Calculated properties

Crystal; Space group; System; Theory; Remark; Result
ZrPdAuSn; F-43m, No. 216; using the ZrPdCuSn cell parameters; HSE12s; -; calculated energy band gap 0.00 eV
CdGeIn₄O₈; R3m, No. 160; -; GGA-PBEsol; without LO-TO splitting; maximum zone-center phonon frequency (no LO-TO splitting) 616 1/cm